Simulation summary

bare Si0.5Ge0.5(100), with buckled dimers (p(2×2)), etch step (*Ge)(*GeF)(*Si)SiF → the surface without it + SiF2(g) (SiF2 leaving, with its neighbour's F; once the site has reacted with 1 F2), 1.22 nm² cell by r2SCAN+rVV10 (remark: it's only for a move to another site; one random arrangement of the alloy; the saddle may be that of another motion) -> ZPVE correction to the barrier height -0.08 eV
surface-fluorinated wurtzite ZnO(10-10), θ(F) = 11.9 nm⁻², ligand transfer F* + HfCl4 → Cl* + HfFCl3, which hands Cl to a top Zn atom (originally bonded to 4 F and 1 O), 1.34 nm² surface cell by r2SCAN+rVV10 (remark: the saddle may be that of another motion; the surface is metastable, as it has a lower form) -> zero-point correction to the activation barrier from the adsorbed state -0.01 eV, ZPE correction to ETS (referenced to separated reactants) 0.02 eV